{"formula": "amorphous InGaZnO4 with a low mass density of 5.53 g cm⁻³", "case": "Ga atom (bonded to 4 O; 3.65 Å from the defect) at an O vacancy holding one H (charge -1; as H on metal; the missing O was bonded to 1 In and 2 Ga; nearest metals Ga at 1.6 Å, In at 2.1 Å, Ga at 2.5 Å, Zn at 3.4 Å and In at 3.5 Å)", "xc": "DFT (r2SCAN)", "remark": "not checked against measurements; a learned potential made the glass; metals trap two of the electrons, and in HSE06 such forms are almost never as stable as charge +1; includes a lasting rearrangement of the glass; without the cell's charged background, about 0.2 eV higher per unit of positive charge; with the core hole its sign may differ", "initial-state Ga 1s binding-energy shift (relative to its element's mean in the defect-free film) [eV]": -0.35, "initial-state Ga 1s binding-energy shift (relative to the same atom without the defect) [eV]": -0.10}